Calculated properties

- AgCo7O8 (R-3m, #166): PET-OMat-S (machine-learned potential) (remark: doubtful: it relaxed to a cell whose proportions differ from the given one's by over 8%) min. optical phonon freq. at Γ (imag. as negative) 99.09 cm⁻¹